KIn₂Bi₂ (P6̄m2), (0001) surface; r2SCAN+rVV10; E_surf: 0.4 J m⁻²
D022 TiAl3 (I4/mmm), (001) surface; DFT-r2SCAN; E_surf: 1.9 J m⁻²
Sc6Zr2N (C2/c), (010) surface; DFT-r2SCAN; E_surf: 1.2 J m⁻²
MgZnSn (P6₃mc), (101̄3) surface; DFT-r2SCAN; E_surf: 0.7 J m⁻²
Hg₃SeS₂ (Cc), (133̄) surface; DFT-r2SCAN; E_surf: 0.2 J m⁻²
Sc₃Rh₄Zn (R3̄m), (0001) surface; DFT-r2SCAN; E_surf: 2.0 J m⁻²
GdGa₃ (P6₃/mmc), (0001) surface; DFT-r2SCAN; E_surf: 1.2 J m⁻²
Sr3GeN3 (R-3), (2-1-13) surface; DFT-r2SCAN; E_surf: 0.9 J m⁻²
Bi₄P₃Te (Pm), (101) surface; r2SCAN+rVV10; E_surf: 0.4 J m⁻²
Heusler Pd₂TiIn, (110) surface; DFT-r2SCAN; E_surf: 1.4 J m⁻²
Fe₂Co₃Si (Cmmm), (110) surface; DFT-r2SCAN; E_surf: 2.7 J m⁻²
NiAs-type cobalt monoantimonide (P6₃/mmc), (112̄3) surface; r2SCAN+rVV10; E_surf: 1.4 J m⁻²
MgNb₂O₆ (magnesium niobate) (P4₂/mnm), (211) surface; r2SCAN+rVV10; E_surf: 1.4 J m⁻²
InV₂O₆ (C2/m), (201) surface; r2SCAN+rVV10; E_surf: 1.0 J m⁻²
VMo₂O₆ (P4₂/mnm), (101) surface; r2SCAN+rVV10; E_surf: 1.6 J m⁻²
Ba₄H₆O (P6₃mc), (101̄0) surface; DFT-r2SCAN; E_surf: 0.3 J m⁻²
Zn2Si2AsP3 (C2), (210) surface; DFT-r2SCAN; E_surf: 1.0 J m⁻²
μ-Mo₆Co₇, (101̄4) surface; DFT-r2SCAN; E_surf: 3.0 J m⁻²
ZrTaN₃ (Ibca), (111) surface; DFT-r2SCAN; E_surf: 1.3 J m⁻²
In₈Ru(PF₆)₇F₆ (P1̄), (101) surface; DFT-r2SCAN; E_surf: 0.1 J m⁻²
Ga3AlSb4 (I-42m), (001) surface; DFT-r2SCAN; E_surf: 0.7 J m⁻²
CsCl-type RhBe, (110) surface; DFT-r2SCAN; E_surf: 2.4 J m⁻²
Na₆ZnZr₃Si₂O₈(PO₄)₄ (P1), (011̄) surface; r2SCAN+rVV10; E_surf: 1.0 J m⁻²
Ruddlesden-Popper Sr2ZrO4 (I4/mmm), (001) surface; DFT-r2SCAN; E_surf: 0.9 J m⁻²
Na₇Al₂Sb₅ (P2₁/m), (110) surface; r2SCAN+rVV10; E_surf: 0.5 J m⁻²
CuCdAlTe3 (Cm), (010) surface; DFT-r2SCAN; E_surf: 0.3 J m⁻²
Cd11Ti(CN2)12 (C2/m), (101) surface; DFT-r2SCAN; E_surf: 0.4 J m⁻²
Li₃Ba₂MgSb₄ (P4̄m2), (112) surface; DFT-r2SCAN; E_surf: 0.6 J m⁻²
As2O5 (P212121), (010) surface; DFT-r2SCAN; E_surf: 0.7 J m⁻²
BaZrTe₃ (Pnma), (101) surface; DFT-r2SCAN; E_surf: 0.3 J m⁻²
tetragonal LaPt₂Ge₂, (100) surface; r2SCAN+rVV10; E_surf: 1.3 J m⁻²
As2TeSe2 (C2/m), (40-1) surface; r2SCAN+rVV10; E_surf: 0.3 J m⁻²